Y3Pd4Sn4 [Immm] by DFT-r2SCAN => energy width ΔE of the hyperbolic window 0.00 eV, interband ε_2 averaged over 800–2500 nm 30